Relaxed structures from a DFT study of these cases:
- perovskite KTaO3 with 2 Na for K in 8 formula units; one quasi-random cell, stress-free
- perovskite NaTaO3; stress-free

They can include metastable forms, forms that only their symmetry keeps from distorting, and reference structures, such as a clean host or a free molecule. Many lattices were held, and may come from another functional. Learned potentials proposed many of the starting structures, and made any amorphous part.

A crystal, started in the perovskite structure (K3NaTa4O12), loosely relaxed in PBEsol with the lattice free:
{"group": "P4/mmm", "cell": {"a": 7.953, "c": 3.977}, "sites": [["K", "1b", 0, 0, 0.5], ["K", "2e", 0, 0.5, 0.5], ["Na", "1d", 0.5, 0.5, 0.5], ["O", "4k", 0.2522, 0.2522, 0.5], ["O", "4l", 0, 0.2511, 0], ["O", "4n", 0.2529, 0.5, 0], ["Ta", "4j", 0.251, 0.251, 0]]}

A crystal, started in the perovskite structure (K3NaTa4O12), relaxed in r2SCAN+rVV10 with the lattice free:
{"group": "P4/mmm", "cell": {"a": 7.942, "c": 3.971}, "sites": [["K", "1b", 0, 0, 0.5], ["K", "2e", 0, 0.5, 0.5], ["Na", "1d", 0.5, 0.5, 0.5], ["O", "4k", 0.2525, 0.2525, 0.5], ["O", "4l", 0, 0.2512, 0], ["O", "4n", 0.2533, 0.5, 0], ["Ta", "4j", 0.2511, 0.2511, 0]]}

A crystal, started in the perovskite structure (K3NaTa4O12), relaxed in LDA with the lattice free:
{"group": "P4/mmm", "cell": {"a": 7.896, "c": 3.948}, "sites": [["K", "1b", 0, 0, 0.5], ["K", "2e", 0, 0.5, 0.5], ["Na", "1d", 0.5, 0.5, 0.5], ["O", "4k", 0.2521, 0.2521, 0.5], ["O", "4l", 0, 0.251, 0], ["O", "4n", 0.2527, 0.5, 0], ["Ta", "4j", 0.2509, 0.2509, 0]]}
